* normal spinel Al2MgO4, Sr replacing Mg: DD-RSH-CAM d_min(Sr–O), q = +2 2.22 angstrom, magnitude of the Sr displacement from its lattice site for defect charge +2 0.39 angstrom, d_min(Sr–O), q = +1 2.18 angstrom, magnitude of the Sr displacement from its lattice site for defect charge +1 0.08 angstrom, d_min(Sr–O), q = 0 2.17 angstrom, magnitude of the Sr displacement from its lattice site for defect charge 0 0.01 angstrom
* HfSiO4 (I4_1/amd), Sr replacing Hf: DFT (r2SCAN) d_min(Sr–O), q = 0 2.25 angstrom, magnitude of the Sr displacement from its lattice site for defect charge 0 0.21 angstrom, d_min(Sr–O), q = -1 2.26 angstrom, magnitude of the Sr displacement from its lattice site for defect charge -1 0.07 angstrom, d_min(Sr–O), q = -2 2.30 angstrom, magnitude of the Sr displacement from its lattice site for defect charge -2 0.01 angstrom